First-principles data

According to r²SCAN+rVV10//rev-vdW-DF2, the reaction Hf(CH3)2Cp2(g) + SiH4(g) → HfSi(s) + 2 CpH(g) + 1/2 C2H4(g) + H2(g) + CH4(g) (remark: this method missed its lab check, putting depositions too far uphill) has an electronic reaction energy of 0.69 eV, a reaction free energy with each gas at 1 bar (200 °C) of -0.86 eV, a reaction free energy with each gas at 1 bar (300 °C) of -1.19 eV and a reaction free energy with each gas at 1 bar (400 °C) of -1.51 eV.

According to DFT-HSE06, a pair made of Mg on the Al site and Mg on the Al site in α-Al2O3 (space group R-3c) (global-minimum configuration found for each charge state) (remark: the supercell may bias an open shell's anisotropy; not checked against measurements) has a change in formation energy at a hydrostatic volume change of -1.5% (charge -1, Fermi level at the valence band top) of 240 meV, a change in formation energy at a hydrostatic volume change of +1.5% (charge -1, Fermi level at the valence band top) of -242 meV, a change in formation energy at -2% biaxial strain in the (001) plane (charge -1, Fermi level at the valence band top) of 417 meV, a change in formation energy at +2% biaxial strain in the (001) plane (charge -1, Fermi level at the valence band top) of -692 meV, a change in formation energy at -1% strain under uniaxial stress along [100] in the most favourable orientation (charge -1, Fermi level at the valence band top) of 58 meV and a change in formation energy at +1% strain under uniaxial stress along [100] in the most favourable orientation (charge -1, Fermi level at the valence band top) of -136 meV.

At the r²SCAN+rVV10 level, an F atom (bonded to S; F-S 1.69 Å; one of 2 alike) of intact adsorbed SF4 on bare Cu(111) slab (θ = 1.14 nm⁻²) shows a height above the adsorbate-free surface's top heavy atom of 2.4 Å.

According to binary-encounter-Bethe (BEB) theory on G0W0 levels//ωB97X-D3(BJ), gaseous pyrazine (remark: not checked against measurements) has an electron energy at the peak of the ionization cross section of 78 eV.